| Formula | Case | Theory | Remark | Result | observed |
|---|---|---|---|---|---|
| hexagonal Ni3Sn | - | GGA-PBEsol | - | lattice parameter along the a axis 5.2311 Å; c 4.1927 Å | a = 5.286, c = 4.243 Å (DO19 (r)) |
| gas-phase dissociative electron attachment e⁻ + PMe2Ph → PMe2 + Ph⁻ | - | r²SCAN-D4//ωB97X-D3(BJ) | not checked against measurements | thermodynamic energy threshold E_thr at 0 K 2.42 eV | - |
| nitrogen-on-oxygen substitutional defect in InGaZnO4 (amorphous) | O site originally coordinated by Ga (1.91 Å) and three In (2.14, 2.26, 2.33 Å), E_F at the CBM, referenced to ½N2 and ½O2 | HISS | a learned potential made the glass; not checked against measurements, and a related check on crystals missed; one site in one model | formation energy in charge state +1 6.97 eV; formation energy in charge state -1 3.81 eV | - |
| W (110), bare | full inhibitor layer of methoxytrimethylsilane (bound by SiMe3(OMe) → SiC4H11O* + ½ H2), lateral cell area 1.48 nm², 2.7 molecules per square nanometre | r²SCAN+rVV10 | a molecule has in effect broken | widest pinhole diameter upon removal of the most weakly adsorbed molecule 4.8 Å; fractional coverage based on van der Waals radii 0.95; maximum opening diameter 1.2 Å; mean height of the topmost atoms of the molecules above the surface 5.2 Å | - |